Computed values

When a near-interface O vacancy with incorporated H in the SiO2/Si(001) stack (at a depth of 1.1 Å in amorphous SiO2 from interface 1) is calculated with HSE06 hybrid DFT (remark: one site in one model; this method missed its lab check), the isotropic HFCC (29Si) of the atom with the largest spin population, charge state 0 is -939.8 MHz.